Computed values

compound; space group; case; method; magnetic moment [μB per atom]
MnTa2O6; P42/mnm; -; GGA-PBE; 0.56
VTa2NbO8; Cmmm; ε_biax = -3% in the (010) plane, all other strains zero; GGA-PBEsol; 0.23
Fe4Co3Ni; I4/mmm; biaxially strained by +1.2% in the (100) plane; rVV10; 2.10
VAu4Cd; P21; -; GGA-PBE; 0.00